Mo at the Σ3 STGB (boundary plane (111), tilt axis [1-10]) in bcc W, 1.44 solute atoms/nm² by r²SCAN (remark: this method missed its lab check) → segregation energy from its most stable site in bulk W (negative if bound) (most stable site) -0.13 eV